Relaxed structures from a DFT study of SiHBr adsorbed on Si-terminated Mo5Si3(110)

They can include metastable forms and reference structures, such as a clean host or a free molecule. Learned potentials proposed many of the starting structures, and made any amorphous part.

A slab (BrHMo30Si25), relaxed in rev-vdW-DF2 with the first 21 atoms held:
57
Lattice="10.0396 0 0 -0.743 10.012 0 0 0 22.5" pbc="T T F"
Si 9.141 0.834 6
Si 7.344 2.503 6
Si 5.547 4.172 6
Si 3.75 5.84 6
Si 1.953 7.509 6
Si 0.156 9.178 6
Mo 6.842 0.161 7.01
Mo 1.4 1.508 7.01
Mo 3.248 3.498 7.01
Mo 7.846 4.845 7.01
Mo -0.346 6.835 7.01
Mo 4.251 8.183 7.01
Si 4.121 0.834 7.129
Si 0.527 4.172 7.129
Si 6.973 7.509 7.129
Mo 8.93 2.409 8.058
Mo 5.758 2.597 8.058
Mo 5.335 5.746 8.058
Mo 2.164 5.935 8.058
Mo 1.741 9.083 8.058
Mo 8.61 9.272 8.058
Mo 5.002 0.017 9.427
Si 0.778 0.833 9.379
Si 7.463 0.838 9.381
Mo 3.24 1.653 9.426
Mo 1.409 3.353 9.421
Si 3.875 4.168 9.38
Si 7.232 4.18 9.405
Mo -0.358 4.994 9.433
Mo 7.859 6.686 9.441
Si 0.272 7.496 9.405
Si 3.622 7.513 9.381
Mo 6.089 8.329 9.421
Mo 8.938 2.433 10.732
Mo 5.752 2.595 10.723
Mo 5.354 5.761 10.726
Mo 2.141 5.925 10.732
Mo 1.744 9.09 10.722
Mo 8.596 9.252 10.726
Mo 6.837 0.159 11.738
Mo 1.402 1.513 11.736
Mo 3.243 3.496 11.736
Mo 4.252 8.188 11.738
Si 4.12 0.836 11.834
Si 0.55 4.15 11.806
Si 6.947 7.533 11.809
Mo 7.81 4.822 11.869
Mo -0.326 6.873 11.869
Si 9.139 0.838 12.745
Si 3.746 5.842 12.745
Si 7.344 2.476 12.771
Si 5.516 4.176 12.77
Si 1.98 7.511 12.771
Si 0.149 9.208 12.77
Si 8.704 5.901 13.954
H 7.872 6.674 14.936
Br 0 4.661 15.334

A slab (BrHMo30Si25), relaxed in rev-vdW-DF2 with the first 21 atoms held:
57
Lattice="10.0396 0 0 -0.743 10.012 0 0 0 22.5" pbc="T T F"
Si 9.141 0.834 6
Si 7.344 2.503 6
Si 5.547 4.172 6
Si 3.75 5.84 6
Si 1.953 7.509 6
Si 0.156 9.178 6
Mo 6.842 0.161 7.01
Mo 1.4 1.508 7.01
Mo 3.248 3.498 7.01
Mo 7.846 4.845 7.01
Mo -0.346 6.835 7.01
Mo 4.251 8.183 7.01
Si 4.121 0.834 7.129
Si 0.527 4.172 7.129
Si 6.973 7.509 7.129
Mo 8.93 2.409 8.058
Mo 5.758 2.597 8.058
Mo 5.335 5.746 8.058
Mo 2.164 5.935 8.058
Mo 1.741 9.083 8.058
Mo 8.61 9.272 8.058
Mo 5.004 0.015 9.42
Si 0.788 0.842 9.405
Si 7.47 0.83 9.379
Mo 3.237 1.656 9.433
Mo 1.414 3.348 9.442
Si 3.867 4.158 9.405
Si 7.217 4.175 9.381
Mo -0.356 4.991 9.421
Mo 7.853 6.691 9.427
Si 0.276 7.512 9.381
Si 3.63 7.508 9.379
Mo 6.092 8.327 9.426
Mo 8.949 2.424 10.726
Mo 5.736 2.587 10.732
Mo 5.338 5.752 10.723
Mo 2.151 5.914 10.726
Mo 1.75 9.107 10.733
Mo 8.604 9.269 10.723
Mo 6.838 0.158 11.735
Mo 7.846 4.849 11.739
Mo -0.35 6.835 11.739
Mo 4.254 8.187 11.735
Si 4.145 0.812 11.805
Si 0.501 4.196 11.81
Si 6.972 7.509 11.834
Mo 1.364 1.486 11.868
Mo 3.268 3.535 11.868
Si 7.341 2.503 12.745
Si 1.952 7.512 12.745
Si 9.111 0.839 12.77
Si 5.574 4.173 12.771
Si 3.743 5.87 12.77
Si 0.156 9.15 12.771
Si 2.257 2.566 13.953
H 1.43 3.344 14.934
Br 3.592 1.326 15.333

A slab (BrHMo30Si25), relaxed in rev-vdW-DF2 with the first 21 atoms held:
57
Lattice="10.0396 0 0 -0.743 10.012 0 0 0 22.5" pbc="T T F"
Si 9.141 0.834 6
Si 7.344 2.503 6
Si 5.547 4.172 6
Si 3.75 5.84 6
Si 1.953 7.509 6
Si 0.156 9.178 6
Mo 6.842 0.161 7.01
Mo 1.4 1.508 7.01
Mo 3.248 3.498 7.01
Mo 7.846 4.845 7.01
Mo -0.346 6.835 7.01
Mo 4.251 8.183 7.01
Si 4.121 0.834 7.129
Si 0.527 4.172 7.129
Si 6.973 7.509 7.129
Mo 8.93 2.409 8.058
Mo 5.758 2.597 8.058
Mo 5.335 5.746 8.058
Mo 2.164 5.935 8.058
Mo 1.741 9.083 8.058
Mo 8.61 9.272 8.058
Mo 5.014 0.002 9.416
Si 0.78 0.848 9.389
Si 7.474 0.828 9.374
Mo 1.418 3.339 9.446
Si 3.858 4.168 9.376
Si 7.226 4.167 9.372
Mo -0.35 4.984 9.429
Mo 7.86 6.684 9.427
Si 0.282 7.505 9.37
Si 3.629 7.505 9.373
Mo 6.093 8.322 9.422
Mo 3.25 1.645 9.514
Mo 8.953 2.393 10.743
Mo 5.734 2.573 10.713
Mo 5.343 5.743 10.709
Mo 2.168 5.924 10.738
Mo 1.74 9.112 10.724
Mo 8.607 9.264 10.712
Mo 6.845 0.142 11.719
Mo 7.862 4.838 11.719
Mo -0.354 6.798 11.713
Mo 4.261 8.162 11.723
Mo 3.299 3.589 11.831
Si 0.528 4.17 11.807
Si 6.971 7.503 11.829
Si 4.189 0.734 11.872
Mo 1.346 1.452 11.914
Si 7.323 2.498 12.733
Si 1.946 7.527 12.734
Si 9.076 0.79 12.817
Si 5.607 4.196 12.758
Si 3.769 5.896 12.817
Si 0.102 9.083 12.763
H 1.591 1.448 13.73
Si 3.114 2.081 13.663
Br 3.685 1.498 15.734

A slab (BrHMo30Si25), relaxed in rev-vdW-DF2 with the first 21 atoms held:
57
Lattice="10.0396 0 0 -0.743 10.012 0 0 0 22.5" pbc="T T F"
Si 9.141 0.834 6
Si 7.344 2.503 6
Si 5.547 4.172 6
Si 3.75 5.84 6
Si 1.953 7.509 6
Si 0.156 9.178 6
Mo 6.842 0.161 7.01
Mo 1.4 1.508 7.01
Mo 3.248 3.498 7.01
Mo 7.846 4.845 7.01
Mo -0.346 6.835 7.01
Mo 4.251 8.183 7.01
Si 4.121 0.834 7.129
Si 0.527 4.172 7.129
Si 6.973 7.509 7.129
Mo 8.93 2.409 8.058
Mo 5.758 2.597 8.058
Mo 5.335 5.746 8.058
Mo 2.164 5.935 8.058
Mo 1.741 9.083 8.058
Mo 8.61 9.272 8.058
Mo 5.01 0.01 9.428
Si 0.782 0.828 9.374
Si 7.474 0.828 9.372
Mo 3.246 1.651 9.423
Mo 1.423 3.343 9.416
Si 3.878 4.168 9.373
Si 7.223 4.188 9.376
Mo 7.869 6.682 9.447
Si 0.266 7.502 9.389
Si 3.63 7.506 9.37
Mo 6.098 8.323 9.429
Mo -0.345 4.981 9.514
Mo 8.952 2.435 10.714
Mo 5.763 2.59 10.708
Mo 5.346 5.743 10.737
Mo 2.136 5.934 10.724
Mo 1.75 9.086 10.712
Mo 8.627 9.25 10.744
Mo 6.852 0.145 11.719
Mo 1.42 1.506 11.719
Mo 3.27 3.49 11.723
Mo 4.289 8.192 11.712
Si 4.128 0.836 11.83
Mo 7.758 4.787 11.832
Si 6.975 7.508 11.807
Si 0.632 4.111 11.871
Mo -0.292 6.894 11.915
Si 9.146 0.856 12.733
Si 3.732 5.845 12.734
Si 7.324 2.44 12.759
Si 5.493 4.149 12.817
Si 2.044 7.571 12.764
Si 0.196 9.246 12.817
Si 9.248 5.083 13.663
H -0.268 6.646 13.732
Br -0.166 4.55 15.732

A slab (BrHMo30Si25), relaxed in rev-vdW-DF2 with the first 21 atoms held:
57
Lattice="10.0396 0 0 -0.743 10.012 0 0 0 22.5" pbc="T T F"
Si 9.141 0.834 6
Si 7.344 2.503 6
Si 5.547 4.172 6
Si 3.75 5.84 6
Si 1.953 7.509 6
Si 0.156 9.178 6
Mo 6.842 0.161 7.01
Mo 1.4 1.508 7.01
Mo 3.248 3.498 7.01
Mo 7.846 4.845 7.01
Mo -0.346 6.835 7.01
Mo 4.251 8.183 7.01
Si 4.121 0.834 7.129
Si 0.527 4.172 7.129
Si 6.973 7.509 7.129
Mo 8.93 2.409 8.058
Mo 5.758 2.597 8.058
Mo 5.335 5.746 8.058
Mo 2.164 5.935 8.058
Mo 1.741 9.083 8.058
Mo 8.61 9.272 8.058
Si 0.768 0.841 9.374
Si 7.462 0.82 9.389
Mo 3.228 1.667 9.416
Mo 1.406 3.359 9.423
Si 3.87 4.175 9.373
Si 7.217 4.176 9.37
Mo -0.361 4.997 9.428
Mo 7.849 6.697 9.429
Si 0.273 7.514 9.372
Si 3.642 7.513 9.376
Mo 6.082 8.342 9.447
Mo 4.993 0.025 9.513
Mo 8.931 2.417 10.712
Mo 5.76 2.57 10.724
Mo 5.331 5.756 10.737
Mo 2.156 5.938 10.708
Mo 1.766 9.107 10.714
Mo 8.586 9.287 10.743
Mo 1.396 1.526 11.719
Mo 3.239 3.519 11.723
Mo 7.853 4.883 11.713
Mo -0.362 6.843 11.719
Si 0.528 4.178 11.83
Si 6.971 7.51 11.806
Mo 4.199 8.092 11.832
Mo 6.896 0.219 11.916
Si 4.054 0.934 11.87
Si 5.553 4.154 12.734
Si 0.177 9.183 12.733
Si 9.206 0.879 12.817
Si 7.398 2.599 12.765
Si 3.731 5.785 12.817
Si 1.892 7.484 12.759
H 6.658 0.214 13.731
Si 4.389 9.599 13.665
Br 4.564 0.176 15.734
